* calcium mercury bromide CaHgBr<sub>2</sub> (#166), (11-20) surface, d<sub>slab</sub> = 10.4 Å: optB88-vdW conduction band minimum below the vacuum level 2.66 eV